Simulation summary

## RhIrP (P42/mmc)
r2SCAN meta-GGA results
net magnetic moment μ: 0.0 μB/atom